Calculated properties

## SrCdPF (space group P4/nmm)
WC results
formation energy: -1.99 eV per atom

## NbW3 (space group R-3m)
PBE results
remark: doubtful: it includes the strain energy of another functional's geometry
formation energy: 0.47 eV per atom

## Mg2Zn2S3Se (space group P3m1)
PBEsol results
formation energy: -1.07 eV per atom

## Nb6AsP5 (space group Cm)
PBEsol results
remark: doubtful: it includes the strain energy of another functional's geometry
formation energy: -1.03 eV per atom

## Ag2Cu3NiSn2 (space group Pm)
PET-OMat-S (machine-learned potential) results
formation energy: 0.02 eV per atom

## Hf2Zr3C5 (space group R-3m)
RPBE results
remark: doubtful: it includes the strain energy of another functional's geometry
formation energy: -0.97 eV per atom

## Hf4ZrO10 (space group C2/m)
PBEsol results
formation energy: -3.60 eV per atom

## GeSiO4 (space group I-4m2)
PBE results
formation energy: -2.03 eV per atom

## Au2CdInSn (space group P-6m2)
MACE-MPA-0 (machine-learned potential) results
formation energy: -0.19 eV per atom

## Cr6GaPb (space group Pm-3)
PBE results
formation energy: 0.31 eV per atom

## InScAl2Sb4 (space group Pmm2)
r2SCAN results
remark: doubtful: it includes the strain energy of another functional's geometry
formation energy: -0.31 eV per atom

## HfSnO4 (space group R-3m)
r2SCAN results
formation energy: -2.73 eV per atom